Computed values

HSE06 hybrid DFT predicts that the La-Fe-Ir-Ga compound La2FeIr4Ga3 (P-4m2, #115) (remark: not the ground state) has a net moment of 0.41 μB/atom. rev-vdW-DF2 predicts that Ta2VSnSe8 (tantalum vanadium tin selenide) (P3m1, #156) (ε_[11-20] = -3%, uniaxial) has a net moment of 0.09 μB/atom. r2SCAN meta-GGA gives FeNbO3 (R-3) a net moment of 0.60 μB/atom. DFT-LDA predicts that CeCoSb2 (P4/nmm) (spins 90° spiral) has a net moment of 0.01 μB/atom. GGA-PBEsol predicts that Na6CrS4 (P63mc) (spins ferromagnetic) has a net moment of 0.36 μB/atom. GGA-PBEsol predicts that TaFeNi2 (Amm2) has a net moment of 0.21 μB/atom. rVV10 predicts that SnReSe4 (C2/m) has a net moment of 0.19 μB/atom. HSE06 hybrid DFT gives CoRu2Sb (cobalt ruthenium antimonide) (Fm-3m, #225) ((111) biaxial strain, ε = +2%) a net moment of 0.56 μB/atom.